Simulation summary

formula  system  theory  remark  change in potential energy ΔU at t = 0.3 fs [eV]  change in potential energy ΔU at t = 2.3 fs [eV]  change in potential energy ΔU at t = 4.4 fs [eV]  change in potential energy ΔU at t = 6.4 fs [eV]  change in potential energy ΔU at t = 8.4 fs [eV]  change in potential energy ΔU at t = 10.4 fs [eV]
Cl-passivated 2×1 Si(100) surface with each dimer atom capped by a single Cl  one impact of a neutral 5 eV H atom, incident along the normal, on a line that passes 1.91 Å from Si 1.2 Å below the top and 0.14 Å from Si 2.5 Å below the top, slab at 0 K, depths below the host's highest atom, negative above it  r²SCAN molecular dynamics  one trajectory, not a mean  -0.04  -0.01  0.01  -0.04  -0.15  -0.27